DFT results

formula & space group & functional & wavenumber of the lowest-lying optical phonon at the Brillouin zone centre (negative if imaginary) [cm^-1] \\
\hline
ZrPt4Sn & F-43m & r²SCAN & -82.59 \\